Relaxed structures from a DFT study of interstitial Si at the Si core of the 90° Shockley partial in SiC (F-43m)

They can include metastable forms and reference structures, such as a clean host or a free molecule. Learned potentials proposed many of the starting structures, and made any amorphous part.

The defect in the dipole's cell (C288Si289, charge +1, net moment 1 μB), relaxed in r2SCAN:
577
Lattice="15.0888 -15.1411 0.0158 16.9147 15.1411 -0.0209 0 0 12.3218" pbc="T T T"
Si 19.136 -9.733 0.011
C 8.443 -7.887 0.016
C 13.822 -7.885 0.007
C 19.132 -7.863 0.012
Si 10.242 -7.251 0.014
Si 15.605 -7.253 0.007
Si 20.902 -7.249 0.021
C 15.645 -5.363 0.005
C 20.926 -5.379 0.016
C 10.272 -5.335 0.015
Si 22.7 -4.785 0.028
Si 6.594 -4.721 0.013
Si 12.092 -4.722 0.008
Si 17.433 -4.731 0.005
C 22.754 -2.901 0.024
C 27.843 -2.921 0.003
C 6.519 -2.83 0.004
C 12.196 -2.825 0.005
Si 14.041 -2.199 0.002
C 14.299 -0.313 0
C 16.279 2.212 -0.002
C 27.264 2.154 -0.001
C 11.04 2.315 0.009
Si 18.084 2.844 -0.007
Si 7.568 2.903 0.028
Si 12.815 2.891 0.007
C 18.153 4.733 -0.001
C 23.549 4.68 0.025
C 7.575 4.766 0.014
C 12.856 4.754 0.011
Si 25.351 5.325 0.001
Si 9.34 5.376 0.012
Si 14.626 5.373 0.004
Si 19.95 5.353 0.002
C 9.336 7.231 0.01
C 14.632 7.25 0.006
C 19.965 7.251 -0.002
Si 11.101 7.847 0.026
Si 16.398 7.885 -0.003
Si 21.753 7.881 0.001
C 11.079 9.709 0.049
C 16.36 9.771 -0.01
C 21.726 9.781 -0.011
Si 12.825 10.351 0.004
Si 18.124 10.406 -0.016
Si 23.545 2.754 0.061
Si 24.524 -2.325 0.168
Si 8.944 -0.135 0.409
C 25.057 -0.502 0.601
C 26.588 -0.496 1.309
C 13.047 -12.938 1.537
Si 14.805 -12.296 1.537
C 14.734 -10.407 1.544
C 20.022 -10.358 1.541
Si 16.498 -9.768 1.545
C 16.488 -7.882 1.547
Si 12.93 -7.259 1.549
C 12.97 -5.358 1.55
C 18.291 -5.365 1.547
Si 14.776 -4.732 1.546
C 20.151 -2.866 1.54
C 3.817 -2.822 1.536
C 14.889 -2.841 1.542
Si 26.964 -2.332 1.55
Si 11.332 -2.169 1.536
Si 16.707 -2.203 1.535
Si 5.595 -2.15 1.535
C 22.174 -0.381 1.486
C 5.213 -0.272 1.453
C 16.962 -0.318 1.513
Si 3.419 0.339 1.483
Si 18.777 0.313 1.491
Si 30.169 0.309 1.496
C 3.244 2.231 1.512
C 13.639 2.22 1.547
C 18.966 2.201 1.525
Si 26.266 2.724 1.546
Si 20.799 2.805 1.53
Si 4.959 2.921 1.514
Si 15.428 2.851 1.541
C 15.493 4.736 1.543
C 20.847 4.71 1.539
C 26.243 4.663 1.536
Si 6.692 5.399 1.549
Si 17.275 5.368 1.539
C 22.667 7.249 1.546
C 17.289 7.258 1.538
Si 13.745 7.869 1.548
Si 19.07 7.889 1.536
C 13.712 9.745 1.547
C 19.038 9.784 1.528
Si 15.461 10.393 1.531
Si 20.816 10.424 1.526
C 15.37 12.278 1.514
Si 17.108 12.929 1.507
C 16.888 14.821 1.493
Si 11.129 -9.81 1.551
C 11.131 -7.893 1.554
C 21.774 -7.885 1.559
Si 23.544 -7.292 1.561
Si 7.545 -7.243 1.559
Si 18.257 -7.245 1.551
C 23.541 -5.447 1.563
C 7.552 -5.312 1.55
Si 25.291 -4.839 1.626
Si 9.371 -4.696 1.558
Si 20.066 -4.748 1.552
C 9.417 -2.766 1.557
Si 21.926 -2.271 1.553
C 11.693 -0.287 1.558
Si 13.499 0.334 1.554
C 8.414 2.357 1.633
Si 10.187 2.907 1.579
C 10.212 4.767 1.559
Si 22.654 5.326 1.564
Si 11.983 5.372 1.555
C 11.984 7.235 1.562
C 25.263 -2.997 1.713
C 24.384 2.106 1.652
Si 23.922 0.231 1.864
Si 8.147 0.592 2.289
C 2.628 -0.304 3.044
C 29.273 -0.339 2.995
Si 0.817 0.324 3.047
Si 21.347 0.27 3.016
Si 27.397 0.262 2.953
Si 5.977 0.513 2.964
Si 14.463 12.915 3.046
C 15.708 -12.926 3.074
Si 17.452 -12.282 3.075
C 12.048 -10.427 3.086
C 17.389 -10.399 3.084
Si 13.829 -9.784 3.083
Si 19.14 -9.751 3.09
C 8.444 -7.891 3.097
C 13.823 -7.889 3.086
C 19.128 -7.882 3.091
Si 15.605 -7.255 3.086
Si 20.891 -7.267 3.096
Si 10.241 -7.248 3.097
C 15.647 -5.365 3.085
C 20.902 -5.412 3.092
C 10.268 -5.324 3.105
Si 22.669 -4.843 3.096
Si 12.089 -4.717 3.091
Si 17.432 -4.731 3.085
Si 6.657 -4.643 3.088
C 22.677 -3.019 3.089
C 27.847 -2.905 3.097
C 12.181 -2.816 3.089
C 17.539 -2.845 3.079
C 6.655 -2.663 3.081
Si 2.868 -2.198 3.066
Si 14.044 -2.194 3.083
Si 19.33 -2.219 3.077
C 14.343 -0.311 3.072
C 19.554 -0.332 3.053
Si 10.929 0.349 3.133
Si 16.136 0.325 3.064
C 11.025 2.24 3.11
C 16.294 2.214 3.073
C 21.661 2.158 3.093
C 27.24 2.16 3.058
C 5.806 2.367 3.072
Si 18.095 2.844 3.07
Si 29.027 2.815 3.051
Si 12.803 2.86 3.095
C 12.849 4.737 3.094
C 18.162 4.738 3.076
C 23.546 4.68 3.125
C 7.569 4.83 3.119
Si 25.352 5.322 3.084
Si 9.341 5.409 3.094
Si 14.623 5.366 3.085
Si 19.959 5.359 3.079
C 14.63 7.245 3.086
C 9.337 7.256 3.092
C 19.978 7.266 3.075
Si 11.107 7.85 3.107
Si 16.397 7.884 3.078
Si 21.773 7.904 3.081
C 11.09 9.7 3.13
C 16.36 9.771 3.072
C 21.766 9.832 3.068
Si 12.826 10.358 3.092
Si 18.124 10.407 3.065
C 18.027 12.297 3.05
Si 8.614 -2.114 3.154
Si 23.534 2.756 3.181
Si 7.553 2.994 3.15
Si 24.358 -2.348 3.265
C 9.184 -0.295 3.46
C 23.846 -0.515 3.726
C 22.309 -0.501 4.402
C 26.731 -0.383 4.539
C 5.303 -0.257 4.54
C 13.032 -12.941 4.611
Si 14.799 -12.3 4.612
C 14.729 -10.41 4.622
C 20.021 -10.352 4.643
Si 11.149 -9.79 4.629
Si 16.495 -9.771 4.623
C 11.144 -7.885 4.632
C 16.486 -7.885 4.626
C 21.77 -7.86 4.647
Si 12.937 -7.255 4.627
Si 23.544 -7.277 4.65
Si 7.546 -7.238 4.636
Si 18.254 -7.247 4.628
C 12.977 -5.357 4.626
C 18.287 -5.371 4.626
C 7.554 -5.303 4.634
Si 20.06 -4.76 4.628
Si 14.78 -4.731 4.625
C 20.138 -2.889 4.621
C 3.823 -2.814 4.607
C 14.893 -2.84 4.621
Si 21.909 -2.326 4.611
Si 26.959 -2.273 4.626
Si 16.708 -2.201 4.619
Si 5.603 -2.148 4.594
C 11.795 -0.296 4.626
C 16.95 -0.315 4.614
Si 3.46 0.349 4.576
Si 13.542 0.331 4.623
Si 18.753 0.318 4.599
Si 30.144 0.307 4.551
C 3.249 2.234 4.604
C 13.662 2.223 4.627
C 18.954 2.208 4.614
Si 20.78 2.821 4.618
Si 26.337 2.803 4.631
Si 4.961 2.922 4.621
Si 15.441 2.854 4.618
Si 10.212 2.957 4.64
C 15.501 4.739 4.622
C 20.841 4.721 4.624
C 26.279 4.707 4.619
C 10.22 4.8 4.628
Si 22.649 5.339 4.645
Si 6.682 5.431 4.643
Si 11.993 5.386 4.635
Si 17.281 5.37 4.618
C 11.989 7.244 4.644
C 17.293 7.26 4.617
C 22.666 7.259 4.627
Si 13.751 7.872 4.628
Si 19.073 7.89 4.615
C 13.717 9.744 4.626
C 19.042 9.787 4.606
Si 15.462 10.397 4.61
Si 20.821 10.428 4.605
C 15.368 12.285 4.592
Si 17.107 12.931 4.585
C 16.878 14.822 4.552
C 23.544 -5.426 4.65
Si 25.301 -4.825 4.685
Si 9.376 -4.685 4.663
C 25.278 -2.975 4.738
C 9.424 -2.76 4.715
Si 11.355 -2.158 4.655
C 24.556 2.14 4.736
C 8.457 2.319 4.688
Si 24.988 0.258 4.948
Si 8.865 0.518 5.09
Si 21.52 0.261 6.045
Si 2.873 -2.195 6.146
C 2.623 -0.305 6.111
C 19.644 -0.336 6.099
C 29.355 -0.342 6.107
Si 0.804 0.323 6.117
Si 27.563 0.261 6.071
Si 6.022 0.382 6.115
Si 10.972 0.509 6.086
C 21.693 2.159 6.135
C 5.861 2.273 6.149
Si 29.038 2.825 6.145
Si 18.128 10.411 6.145
C 18.031 12.301 6.129
Si 14.468 12.906 6.132
C 15.699 -12.926 6.151
Si 17.442 -12.278 6.154
C 12.053 -10.422 6.168
C 17.386 -10.392 6.163
Si 13.832 -9.781 6.165
Si 19.133 -9.728 6.168
C 8.445 -7.886 6.177
C 13.824 -7.887 6.167
C 19.131 -7.859 6.171
Si 10.246 -7.256 6.174
Si 15.607 -7.254 6.167
Si 20.898 -7.236 6.18
C 15.649 -5.364 6.166
C 20.924 -5.369 6.176
C 10.283 -5.347 6.178
Si 22.699 -4.781 6.188
Si 6.6 -4.702 6.167
Si 12.1 -4.727 6.17
Si 17.435 -4.731 6.166
C 22.754 -2.898 6.185
C 27.844 -2.918 6.163
C 6.523 -2.806 6.157
C 12.214 -2.833 6.171
C 17.545 -2.842 6.16
Si 8.325 -2.173 6.207
Si 14.054 -2.2 6.165
Si 19.343 -2.217 6.153
C 14.335 -0.316 6.166
Si 16.122 0.325 6.156
C 16.29 2.214 6.16
C 27.264 2.154 6.159
C 11.09 2.36 6.173
Si 18.09 2.846 6.155
Si 23.545 2.755 6.222
Si 12.844 2.909 6.168
Si 7.569 2.965 6.179
C 18.157 4.736 6.16
C 23.549 4.681 6.186
C 7.568 4.811 6.176
C 12.873 4.771 6.171
Si 25.351 5.326 6.162
Si 9.34 5.4 6.172
Si 14.636 5.383 6.165
Si 19.953 5.356 6.163
C 9.337 7.248 6.172
C 14.638 7.258 6.167
C 19.968 7.255 6.159
Si 11.104 7.856 6.186
Si 16.403 7.89 6.158
Si 21.756 7.887 6.163
C 11.081 9.716 6.21
C 16.364 9.777 6.151
C 21.731 9.79 6.151
Si 12.827 10.355 6.164
Si 24.524 -2.323 6.329
C 7.771 -0.306 6.308
C 25.057 -0.501 6.761
C 26.589 -0.495 7.469
C 22.174 -0.381 7.649
Si 30.166 0.309 7.649
C 16.881 14.821 7.638
C 13.045 -12.938 7.695
Si 14.803 -12.295 7.695
C 14.733 -10.406 7.703
C 20.016 -10.348 7.698
Si 11.131 -9.814 7.71
Si 16.496 -9.766 7.704
C 11.135 -7.901 7.712
C 16.488 -7.881 7.707
C 21.768 -7.864 7.718
Si 12.932 -7.263 7.71
Si 23.543 -7.284 7.723
Si 7.545 -7.239 7.718
Si 18.256 -7.243 7.712
C 12.975 -5.362 7.711
C 18.292 -5.364 7.709
C 23.541 -5.441 7.726
C 7.551 -5.303 7.707
Si 9.374 -4.687 7.695
Si 14.78 -4.734 7.707
Si 20.066 -4.746 7.715
C 20.152 -2.864 7.704
C 3.811 -2.817 7.7
C 9.418 -2.76 7.671
C 14.895 -2.843 7.706
Si 21.927 -2.27 7.716
Si 26.965 -2.33 7.71
Si 11.324 -2.16 7.674
Si 16.71 -2.204 7.699
Si 5.582 -2.142 7.698
C 5.207 -0.257 7.651
C 11.661 -0.276 7.65
C 16.964 -0.318 7.683
Si 3.412 0.348 7.665
Si 13.482 0.336 7.677
Si 18.778 0.313 7.658
C 3.238 2.238 7.675
C 13.65 2.222 7.705
C 18.967 2.201 7.688
C 8.423 2.343 7.724
Si 26.266 2.723 7.707
Si 20.8 2.806 7.692
Si 4.952 2.93 7.668
Si 10.204 2.922 7.711
Si 15.434 2.851 7.701
C 15.496 4.737 7.704
C 20.848 4.711 7.701
C 26.243 4.662 7.696
C 10.211 4.778 7.714
Si 22.655 5.327 7.725
Si 6.679 5.43 7.7
Si 11.987 5.377 7.711
Si 17.278 5.369 7.7
C 11.985 7.239 7.722
C 17.29 7.259 7.699
C 22.667 7.252 7.707
Si 13.747 7.872 7.708
Si 19.071 7.89 7.697
C 13.712 9.747 7.707
C 19.038 9.786 7.689
Si 15.461 10.394 7.692
Si 20.816 10.427 7.688
C 15.369 12.279 7.674
Si 17.105 12.93 7.666
Si 25.291 -4.836 7.788
C 24.384 2.106 7.813
C 25.263 -2.994 7.874
Si 8.222 0.522 7.874
Si 23.923 0.231 8.026
Si 27.397 0.262 9.113
C 15.698 -12.925 9.233
Si 17.44 -12.275 9.235
C 12.048 -10.427 9.247
C 17.384 -10.394 9.244
Si 13.829 -9.785 9.245
Si 19.136 -9.747 9.25
C 13.823 -7.889 9.249
Si 10.242 -7.252 9.248
Si 15.606 -7.255 9.248
C 15.648 -5.366 9.248
C 10.269 -5.332 9.243
Si 12.088 -4.715 9.243
Si 17.433 -4.732 9.249
Si 6.65 -4.643 9.246
C 12.173 -2.81 9.236
C 17.54 -2.846 9.243
C 6.646 -2.658 9.231
Si 2.854 -2.195 9.229
Si 14.035 -2.197 9.237
Si 19.331 -2.22 9.241
Si 8.604 -2.139 9.243
C 2.57 -0.305 9.188
C 9.19 -0.307 9.169
C 14.301 -0.311 9.224
C 19.554 -0.333 9.218
C 29.272 -0.339 9.152
Si 0.788 0.323 9.198
Si 16.116 0.324 9.223
Si 21.347 0.27 9.179
Si 10.914 0.36 9.216
Si 5.942 0.537 9.179
C 11.02 2.238 9.243
C 16.288 2.212 9.237
C 27.24 2.16 9.218
C 5.799 2.386 9.219
Si 18.092 2.842 9.232
Si 29.026 2.815 9.212
Si 12.799 2.859 9.244
Si 7.541 3.023 9.237
C 18.16 4.736 9.238
C 7.564 4.845 9.244
Si 25.352 5.321 9.244
Si 14.62 5.364 9.244
Si 19.958 5.358 9.241
C 14.627 7.243 9.246
C 19.977 7.265 9.237
Si 16.395 7.882 9.239
Si 21.771 7.903 9.242
C 16.357 9.768 9.232
C 21.762 9.831 9.23
Si 18.12 10.405 9.227
C 18.018 12.293 9.211
Si 14.462 12.914 9.206
C 8.443 -7.891 9.255
C 19.126 -7.879 9.253
Si 20.89 -7.265 9.261
C 20.902 -5.411 9.257
Si 22.669 -4.843 9.26
C 22.677 -3.019 9.252
C 27.846 -2.906 9.258
C 21.661 2.157 9.255
Si 23.534 2.755 9.343
C 12.845 4.734 9.25
C 23.546 4.679 9.286
Si 9.341 5.408 9.251
C 9.337 7.255 9.253
Si 11.107 7.849 9.268
C 11.09 9.699 9.292
Si 12.826 10.357 9.253
Si 24.359 -2.348 9.427
C 23.847 -0.515 9.889
Si 8.149 0.567 10.36
C 22.311 -0.502 10.564
C 26.733 -0.383 10.701
C 5.125 -0.248 10.671
Si 30.137 0.306 10.714
Si 3.371 0.35 10.721
Si 17.1 12.929 10.746
C 16.863 14.821 10.713
C 13.029 -12.942 10.773
Si 14.794 -12.3 10.775
C 14.728 -10.41 10.785
C 20.018 -10.351 10.801
Si 11.148 -9.788 10.79
Si 16.494 -9.77 10.786
C 11.141 -7.88 10.791
C 16.485 -7.885 10.789
C 21.774 -7.875 10.808
Si 12.934 -7.252 10.788
Si 23.545 -7.284 10.813
Si 7.543 -7.243 10.795
Si 18.254 -7.249 10.792
C 12.971 -5.352 10.785
C 18.287 -5.372 10.79
C 23.544 -5.431 10.812
C 7.55 -5.308 10.791
Si 20.061 -4.763 10.793
Si 25.3 -4.828 10.847
Si 9.379 -4.708 10.79
Si 14.776 -4.73 10.785
C 20.139 -2.891 10.784
C 3.816 -2.819 10.766
C 9.435 -2.796 10.792
C 14.885 -2.838 10.78
Si 21.91 -2.327 10.773
Si 26.959 -2.275 10.788
Si 11.332 -2.171 10.799
Si 16.701 -2.202 10.779
Si 5.595 -2.121 10.757
C 11.699 -0.29 10.767
C 16.933 -0.316 10.772
Si 13.497 0.332 10.772
Si 18.745 0.317 10.76
C 3.23 2.241 10.759
C 13.64 2.218 10.785
C 18.95 2.206 10.776
C 8.412 2.343 10.752
Si 15.429 2.85 10.779
Si 20.778 2.819 10.779
Si 26.337 2.803 10.792
Si 4.949 2.928 10.775
Si 10.187 2.909 10.773
C 15.492 4.735 10.783
C 20.839 4.719 10.785
C 26.278 4.707 10.779
C 10.209 4.766 10.785
Si 22.647 5.337 10.806
Si 6.687 5.411 10.8
Si 11.981 5.37 10.793
Si 17.276 5.366 10.779
C 11.984 7.232 10.804
C 17.289 7.256 10.778
C 22.664 7.255 10.787
Si 13.745 7.865 10.789
Si 19.07 7.887 10.776
C 13.713 9.737 10.787
C 19.037 9.782 10.766
Si 15.459 10.393 10.771
Si 20.816 10.427 10.766
C 15.363 12.281 10.753
C 25.278 -2.977 10.899
C 24.557 2.139 10.898
Si 24.989 0.257 11.11
C 7.531 -0.399 11.686
Si 21.519 0.26 12.205
Si 27.564 0.26 12.235
Si 5.938 0.386 12.2
C 15.695 -12.926 12.314
Si 17.439 -12.278 12.316
C 12.052 -10.419 12.33
C 17.386 -10.393 12.326
Si 13.832 -9.78 12.328
C 17.542 -2.843 12.319
Si 8.351 -2.288 12.259
Si 2.867 -2.197 12.304
Si 19.341 -2.218 12.313
C 2.583 -0.308 12.276
C 19.64 -0.336 12.257
C 29.356 -0.343 12.274
Si 0.785 0.321 12.284
Si 16.104 0.325 12.313
Si 11.026 0.469 12.31
C 21.692 2.158 12.295
C 5.841 2.268 12.299
Si 29.038 2.826 12.308
C 18.026 12.296 12.29
Si 14.467 12.904 12.295
